DFT results

1. adsorbate-free Pd (111) facet, surface Pd atom (bonded to 2 H and 9 Pd; 0.1 Å above the adsorbate-free surface's top heavy atom) beside reacted AsH3 (split into As (on Pd) and 3 × H (on Pd)), θ = 0.95 nm⁻²: r2SCAN on r2SCAN+rVV10 geometries (remark: other products may be lower) initial-state Bader charge of Pd (no core hole) 0.06 e, net Bader charge of the core-ionized palladium atom, core-hole charge included 0.25 e